DFT-PBEsol predicts that GaBP2 (P-4m2) has a density of 3.824 g/cm3, an average nearest-neighbor distance of 2.103 Å, a lattice parameter along the a axis of 3.472 Å, a lattice parameter c of 5.132 Å and an average nearest-neighbor distance at the 4-coordinate B site of 2.041 Å.
DFT-PBEsol gives tetragonal Ba1 Ge2 Ni2 (I4/mmm, No. 139) a density of 6.769 g/cm3, an average nearest-neighbor distance of 2.554 Å, a lattice parameter along the a axis of 4.172 Å, a lattice parameter c of 11.28 Å and an average nearest-neighbor distance at the 16-coordinate Ba site of 3.476 Å.